Relaxed structures from a DFT study of Cd on B's site at the As core of the 90° Shockley partial in BAs (F-43m)

They can include metastable forms and reference structures, such as a clean host or a free molecule. Learned potentials proposed many of the starting structures, and made any amorphous part.

The defect in the dipole's cell (As288B287Cd, charge -1), relaxed in r2SCAN:
576
Lattice="16.5858 -16.6472 0.0114 18.557 16.6472 -0.0169 0 0 13.5337" pbc="T T T"
As 17.339 -14.204 0.025
B 19.248 -13.494 0.023
As 13.301 -11.439 0.019
As 19.158 -11.423 0.016
B 15.249 -10.733 0.019
B 21.073 -10.703 0.011
As 9.285 -8.673 0.014
As 15.21 -8.653 0.014
As 21.042 -8.651 0.008
B 17.166 -7.964 0.013
As 17.181 -5.889 0.012
As 22.987 -5.921 0.004
B 24.932 -5.266 0.021
B 7.255 -5.16 0.011
B 13.264 -5.173 0.008
B 19.143 -5.204 0.009
As 24.962 -3.218 0.032
As 30.652 -3.238 0.004
As 7.189 -3.071 0.003
As 13.339 -3.087 0.009
As 19.221 -3.131 0.009
B 21.192 -2.452 0
B 3.214 -2.424 0.025
B 15.35 -2.416 0.01
As 15.563 -0.343 0.024
B 17.543 0.347 0.007
B 0.991 0.355 0.035
As 17.761 2.421 0.02
As 30.079 2.382 0.044
As 6.493 2.49 0.005
As 12.057 2.553 0.024
B 19.733 3.114 0.023
B 31.993 3.131 0.034
B 13.992 3.175 0.009
As 25.862 5.134 -0.002
As 14.073 5.224 0.009
As 19.881 5.191 0.007
B 16.016 5.901 0.006
B 21.872 5.872 0
B 27.849 5.85 0.002
As 10.252 7.975 -0.007
As 16.052 7.96 0.006
As 21.904 7.965 0.006
B 12.192 8.633 0.014
B 17.993 8.658 0.003
B 23.864 8.692 0.024
As 12.185 10.671 0.033
As 17.977 10.729 0.002
As 23.851 10.774 0.013
B 14.109 11.364 0
B 19.914 11.433 0.002
As 19.839 13.51 0.002
B 15.949 14.173 -0.002
B 26.908 -2.616 0.127
As 2.991 -0.335 0.066
B 6.742 0.396 0.077
B 25.874 2.998 0.07
B 11.599 0.57 0.297
As 27.23 -0.641 0.452
B 9.947 0.566 0.991
As 9.323 2.541 1.524
B 10.28 -5.122 1.648
As 10.302 -3.004 1.589
As 29.505 -0.568 1.562
B 7.364 5.967 1.642
As 14.445 -14.213 1.724
B 16.36 -13.498 1.723
As 16.248 -11.426 1.709
As 22.043 -11.396 1.692
B 12.265 -10.781 1.707
B 18.181 -10.728 1.707
As 12.241 -8.669 1.698
As 18.142 -8.658 1.703
As 23.933 -8.651 1.678
B 8.292 -7.96 1.707
B 14.216 -7.967 1.706
B 20.083 -7.962 1.701
B 25.876 -8.007 1.696
As 25.875 -5.981 1.706
As 14.23 -5.873 1.706
As 20.097 -5.899 1.7
As 8.29 -5.834 1.696
B 16.213 -5.194 1.705
B 22.046 -5.221 1.696
As 22.111 -3.154 1.697
As 4.241 -3.093 1.721
As 16.292 -3.115 1.708
B 29.71 -2.597 1.705
B 24.064 -2.495 1.714
B 6.198 -2.359 1.73
B 12.383 -2.353 1.682
B 18.281 -2.429 1.7
As 18.474 -0.356 1.691
As 24.236 -0.411 1.675
B 20.476 0.338 1.666
B 33.246 0.345 1.692
B 14.685 0.363 1.726
As 14.884 2.439 1.707
As 20.732 2.408 1.687
As 3.648 2.457 1.707
B 28.895 2.983 1.709
B 16.84 3.124 1.707
B 22.78 3.069 1.681
B 5.522 3.196 1.687
B 11.171 3.306 1.684
As 28.837 5.12 1.693
As 16.959 5.196 1.699
As 22.861 5.163 1.688
As 11.201 5.309 1.692
B 24.866 5.83 1.703
B 13.139 5.932 1.697
B 18.922 5.891 1.697
As 13.16 7.966 1.705
As 18.963 7.967 1.697
As 24.877 7.96 1.698
B 15.09 8.652 1.699
B 20.922 8.663 1.695
As 15.076 10.705 1.7
As 20.909 10.748 1.696
B 16.996 11.416 1.695
B 22.859 11.472 1.7
As 16.925 13.483 1.691
B 18.833 14.199 1.693
As 18.626 16.29 1.702
B 27.81 -5.338 1.761
As 27.808 -3.318 1.81
As 12.722 -0.284 1.768
B 3.967 0.379 1.769
As 26.74 2.312 1.805
As 6.034 -0.262 1.868
B 26.196 0.275 1.94
As 9.841 -0.236 3.026
B 8.348 3.279 3.247
B 9.402 -2.296 3.289
B 23.303 0.301 3.341
B 30.249 0.306 3.326
As 8.331 5.299 3.313
As 17.355 -14.201 3.407
B 19.257 -13.488 3.408
As 13.291 -11.448 3.397
As 19.159 -11.423 3.398
B 15.245 -10.742 3.398
B 21.077 -10.719 3.391
As 9.28 -8.681 3.396
As 15.207 -8.66 3.395
As 21.041 -8.664 3.39
B 11.252 -7.952 3.385
B 17.165 -7.968 3.394
B 22.972 -7.983 3.376
As 17.182 -5.893 3.393
As 22.974 -5.945 3.386
As 11.257 -5.833 3.368
B 24.915 -5.321 3.391
B 13.252 -5.159 3.397
B 19.143 -5.204 3.391
B 7.308 -5.105 3.396
As 24.928 -3.303 3.397
As 30.648 -3.217 3.414
As 13.307 -3.064 3.406
As 19.221 -3.132 3.389
As 7.295 -2.969 3.392
B 3.196 -2.424 3.402
B 15.337 -2.409 3.403
B 21.185 -2.448 3.385
As 21.348 -0.372 3.369
As 32.288 -0.384 3.351
As 2.974 -0.335 3.417
As 15.547 -0.336 3.439
B 17.556 0.35 3.407
B 1.002 0.359 3.395
B 11.782 0.396 3.441
As 17.787 2.422 3.391
As 23.712 2.362 3.41
As 29.984 2.384 3.38
As 12.015 2.481 3.371
As 6.47 2.559 3.394
B 13.959 3.141 3.39
B 19.783 3.112 3.383
B 31.946 3.117 3.38
As 25.845 5.127 3.428
As 14.058 5.206 3.389
As 19.893 5.192 3.384
B 27.844 5.837 3.393
B 16.006 5.889 3.388
B 21.882 5.874 3.383
B 10.249 5.968 3.376
As 10.252 7.99 3.388
As 16.046 7.952 3.388
As 21.915 7.97 3.383
B 12.198 8.627 3.402
B 17.987 8.654 3.387
B 23.891 8.676 3.386
As 12.195 10.654 3.424
As 17.972 10.725 3.386
As 23.884 10.791 3.382
B 14.106 11.376 3.4
B 19.907 11.429 3.385
As 19.831 13.503 3.382
B 15.944 14.178 3.381
B 26.828 -2.607 3.509
B 25.819 3.003 3.477
B 6.923 0.565 3.694
As 26.513 -0.602 3.811
B 8.567 0.559 4.402
As 24.222 -0.568 4.93
As 9.185 2.523 4.926
As 10.289 -3.004 5.039
B 7.372 5.955 5.03
As 14.422 -14.215 5.085
B 16.347 -13.505 5.091
As 16.242 -11.431 5.091
As 22.041 -11.388 5.091
B 12.288 -10.749 5.087
B 18.176 -10.734 5.09
As 12.255 -8.653 5.078
As 18.137 -8.664 5.087
As 23.938 -8.654 5.065
B 8.29 -7.963 5.088
B 14.224 -7.959 5.084
B 20.077 -7.972 5.082
B 25.874 -7.99 5.088
As 25.875 -5.961 5.096
As 14.238 -5.872 5.082
As 20.087 -5.912 5.082
As 8.289 -5.841 5.083
B 27.814 -5.32 5.12
B 16.219 -5.194 5.084
B 22.031 -5.244 5.077
B 10.274 -5.123 5.064
As 22.081 -3.195 5.078
As 4.221 -3.113 5.081
As 16.302 -3.118 5.085
B 24.022 -2.583 5.074
B 29.663 -2.511 5.09
B 6.157 -2.363 5.081
B 18.289 -2.428 5.081
B 12.334 -2.347 5.119
As 18.487 -0.354 5.089
As 29.48 -0.414 5.06
B 20.468 0.343 5.069
B 33.231 0.346 5.052
B 3.847 0.375 5.122
B 14.567 0.37 5.142
As 26.985 2.348 5.128
As 14.868 2.438 5.085
As 20.72 2.415 5.081
As 3.645 2.463 5.09
B 16.836 3.119 5.073
B 22.748 3.092 5.085
B 28.967 3.084 5.093
B 5.526 3.216 5.092
B 11.122 3.177 5.059
As 11.173 5.235 5.064
As 16.957 5.194 5.078
As 22.85 5.178 5.084
As 28.884 5.174 5.081
B 13.118 5.897 5.082
B 18.922 5.887 5.075
B 24.851 5.86 5.098
As 13.147 7.945 5.09
As 18.962 7.963 5.075
As 24.87 7.972 5.082
B 15.085 8.635 5.081
B 20.921 8.656 5.075
As 15.076 10.688 5.081
As 20.905 10.74 5.073
B 16.993 11.415 5.077
B 22.852 11.457 5.068
As 16.926 13.487 5.074
B 18.839 14.2 5.074
As 18.637 16.292 5.064
As 27.803 -3.293 5.156
As 5.798 -0.283 5.173
As 12.49 -0.259 5.239
B 27.524 0.3 5.323
As 8.674 -0.264 6.404
As 11.272 -5.852 6.749
B 9.135 -2.324 6.663
As 21.421 -0.383 6.729
B 23.475 0.3 6.703
B 30.418 0.304 6.72
B 8.346 3.258 6.661
As 8.322 5.284 6.717
As 17.338 -14.203 6.79
B 19.248 -13.494 6.79
As 13.298 -11.438 6.781
As 19.158 -11.423 6.783
B 15.247 -10.734 6.783
B 21.073 -10.703 6.778
As 9.284 -8.673 6.781
As 15.209 -8.653 6.779
As 21.043 -8.651 6.775
B 11.259 -7.959 6.767
B 17.165 -7.965 6.778
B 22.979 -7.966 6.759
As 17.181 -5.89 6.778
As 22.988 -5.92 6.77
B 24.932 -5.265 6.786
B 7.256 -5.16 6.773
B 13.264 -5.173 6.773
B 19.143 -5.204 6.775
As 24.967 -3.217 6.796
As 30.643 -3.227 6.766
As 7.189 -3.071 6.767
As 13.338 -3.087 6.774
As 19.221 -3.131 6.775
B 21.193 -2.453 6.767
B 3.214 -2.424 6.79
B 15.35 -2.417 6.773
As 32.359 -0.379 6.752
As 2.991 -0.335 6.833
As 15.562 -0.343 6.785
B 17.541 0.347 6.764
B 0.991 0.356 6.801
B 6.743 0.396 6.844
As 17.76 2.421 6.761
As 23.749 2.366 6.752
As 30.053 2.383 6.765
As 6.493 2.49 6.773
As 12.057 2.553 6.79
B 25.856 3.005 6.753
B 19.732 3.115 6.75
B 31.974 3.131 6.76
B 13.992 3.176 6.774
As 25.853 5.139 6.782
As 14.073 5.225 6.775
As 19.88 5.192 6.767
B 10.249 5.947 6.752
B 16.016 5.9 6.771
B 21.87 5.874 6.776
B 27.846 5.85 6.769
As 10.252 7.976 6.761
As 16.052 7.96 6.773
As 21.903 7.965 6.769
B 12.191 8.635 6.783
B 17.993 8.658 6.769
B 23.865 8.691 6.76
As 12.184 10.673 6.801
As 17.977 10.73 6.769
As 23.852 10.773 6.758
B 14.106 11.371 6.765
B 19.914 11.433 6.767
As 19.839 13.51 6.769
B 15.943 14.177 6.762
B 26.916 -2.615 6.865
B 11.599 0.57 7.063
As 27.205 -0.627 7.164
B 9.947 0.566 7.758
As 29.482 -0.557 8.314
As 26.923 2.241 8.326
As 9.325 2.542 8.292
As 23.933 -8.65 8.445
B 10.284 -5.114 8.414
As 10.304 -3 8.354
B 12.385 -2.35 8.448
B 20.452 0.331 8.425
As 20.673 2.41 8.421
B 28.936 2.973 8.43
B 22.675 3.06 8.426
B 7.364 5.968 8.409
As 24.861 8.003 8.438
As 14.422 -14.214 8.476
B 16.345 -13.5 8.481
As 16.242 -11.428 8.475
As 22.043 -11.396 8.46
B 12.262 -10.778 8.471
B 18.177 -10.73 8.473
As 12.243 -8.663 8.465
As 18.14 -8.66 8.469
B 14.216 -7.966 8.471
B 20.081 -7.964 8.467
B 25.876 -8.004 8.463
B 8.294 -7.945 8.47
As 25.874 -5.976 8.474
As 14.231 -5.872 8.472
As 20.095 -5.901 8.467
As 8.292 -5.826 8.46
B 27.806 -5.323 8.526
B 16.212 -5.195 8.47
B 22.046 -5.222 8.462
As 22.11 -3.157 8.464
As 4.242 -3.097 8.484
As 16.288 -3.116 8.472
B 29.703 -2.583 8.467
B 24.067 -2.492 8.48
B 6.199 -2.361 8.495
B 18.274 -2.433 8.464
As 18.46 -0.359 8.451
As 24.236 -0.406 8.455
As 12.724 -0.282 8.533
B 33.234 0.346 8.454
B 3.966 0.378 8.536
B 14.688 0.364 8.49
As 14.888 2.439 8.468
As 3.646 2.457 8.474
B 16.847 3.123 8.464
B 5.521 3.196 8.455
B 11.174 3.307 8.451
As 28.837 5.127 8.46
As 16.959 5.195 8.463
As 22.854 5.164 8.465
As 11.203 5.309 8.46
B 13.14 5.933 8.465
B 18.921 5.889 8.461
B 24.852 5.914 8.457
As 13.159 7.969 8.473
As 18.964 7.966 8.461
B 15.09 8.653 8.464
B 20.922 8.665 8.46
As 15.075 10.707 8.465
As 20.909 10.748 8.46
B 16.995 11.417 8.46
B 22.861 11.466 8.46
As 16.922 13.484 8.455
B 18.831 14.2 8.458
As 18.619 16.291 8.466
As 27.8 -3.296 8.571
As 6.033 -0.263 8.634
B 26.223 0.281 8.683
As 9.843 -0.235 9.794
B 8.349 3.279 10.014
B 22.971 -7.981 10.143
As 11.27 -5.812 10.134
B 21.152 -2.48 10.15
B 9.404 -2.294 10.056
As 21.287 -0.428 10.131
As 32.281 -0.386 10.114
B 23.2 0.224 10.099
B 30.238 0.301 10.096
As 29.983 2.377 10.149
As 12.02 2.481 10.138
B 19.763 3.112 10.149
B 31.937 3.112 10.145
As 8.331 5.3 10.079
B 21.872 5.88 10.149
B 10.25 5.969 10.143
As 23.883 10.797 10.149
As 19.83 13.503 10.148
B 15.942 14.177 10.146
As 17.342 -14.203 10.171
B 19.249 -13.489 10.173
As 13.285 -11.451 10.163
As 19.156 -11.424 10.165
B 15.239 -10.745 10.164
B 21.075 -10.719 10.158
As 15.204 -8.663 10.162
As 21.04 -8.664 10.157
As 9.315 -8.633 10.163
B 17.16 -7.973 10.161
B 11.27 -7.916 10.152
As 17.175 -5.901 10.16
As 22.974 -5.942 10.153
B 24.916 -5.314 10.159
B 19.132 -5.216 10.157
B 7.308 -5.102 10.164
B 13.26 -5.147 10.164
As 24.932 -3.294 10.166
As 19.202 -3.153 10.155
As 30.646 -3.216 10.176
As 13.312 -3.057 10.173
As 7.296 -2.967 10.159
B 3.197 -2.429 10.168
B 15.338 -2.406 10.17
As 2.972 -0.338 10.182
As 15.546 -0.334 10.206
B 17.552 0.349 10.174
B 0.998 0.358 10.159
B 11.785 0.396 10.208
As 23.39 2.245 10.156
As 17.778 2.422 10.158
As 6.47 2.559 10.161
B 13.968 3.14 10.157
As 14.06 5.206 10.155
As 19.886 5.192 10.151
As 25.858 5.398 10.178
B 16.008 5.888 10.155
B 27.869 5.919 10.156
As 10.252 7.992 10.155
As 16.047 7.952 10.154
As 21.913 7.974 10.15
B 12.196 8.634 10.169
B 17.988 8.653 10.153
B 23.886 8.69 10.154
As 12.191 10.665 10.19
As 17.973 10.725 10.152
B 14.105 11.378 10.163
B 19.908 11.428 10.151
B 26.825 -2.58 10.28
Cd 25.721 2.951 10.348
B 6.924 0.564 10.46
As 26.523 -0.566 10.603
B 8.568 0.559 11.168
As 24.207 -0.561 11.686
As 9.186 2.523 11.693
As 23.937 -8.652 11.832
As 12.258 -8.648 11.845
B 20.075 -7.973 11.849
As 14.239 -5.871 11.85
As 20.085 -5.914 11.849
B 22.03 -5.245 11.845
B 10.277 -5.116 11.833
As 22.077 -3.197 11.843
As 10.291 -3 11.807
B 24.02 -2.577 11.842
B 6.157 -2.364 11.849
B 18.283 -2.432 11.85
As 29.511 -0.445 11.845
B 20.448 0.335 11.839
B 33.228 0.343 11.819
B 11.124 3.177 11.825
As 11.174 5.235 11.83
As 16.957 5.193 11.848
As 22.846 5.177 11.838
As 28.884 5.177 11.848
B 13.119 5.898 11.848
B 18.922 5.885 11.845
B 7.372 5.956 11.796
As 18.963 7.962 11.844
B 15.085 8.634 11.846
B 20.921 8.657 11.844
As 15.076 10.688 11.846
As 20.905 10.74 11.842
B 16.994 11.414 11.843
B 22.854 11.453 11.843
As 16.927 13.486 11.84
B 18.839 14.2 11.841
As 18.635 16.292 11.83
As 14.411 -14.218 11.86
B 16.339 -13.507 11.862
As 16.238 -11.432 11.858
As 22.04 -11.388 11.858
B 12.286 -10.748 11.856
B 18.174 -10.735 11.857
As 18.135 -8.665 11.854
B 14.225 -7.958 11.853
B 25.874 -7.987 11.854
B 8.292 -7.949 11.859
As 25.875 -5.958 11.864
As 8.291 -5.832 11.854
B 27.811 -5.308 11.892
B 16.218 -5.195 11.852
As 27.801 -3.276 11.93
As 4.222 -3.115 11.852
As 16.298 -3.119 11.854
B 29.676 -2.525 11.864
B 12.337 -2.345 11.887
As 18.475 -0.358 11.861
As 5.798 -0.283 11.939
B 3.846 0.374 11.887
B 14.57 0.37 11.912
As 14.873 2.438 11.858
As 20.662 2.416 11.878
As 3.642 2.463 11.855
B 16.843 3.119 11.851
B 22.648 3.078 11.863
B 29.045 3.081 11.917
B 5.524 3.216 11.857
B 24.842 5.937 11.874
As 13.148 7.946 11.855
As 24.855 8.015 11.879
As 12.492 -0.258 12.008
B 27.591 0.231 12.175
As 27.202 2.23 12.157
As 8.673 -0.264 13.172
B 9.134 -2.324 13.431
B 8.345 3.258 13.426
B 11.259 -7.959 13.534
B 22.978 -7.966 13.527
As 11.272 -5.852 13.517
As 21.419 -0.382 13.494
As 32.372 -0.382 13.526
B 23.471 0.302 13.461
B 30.436 0.297 13.501
As 23.75 2.367 13.492
As 8.322 5.284 13.483
B 10.249 5.946 13.518
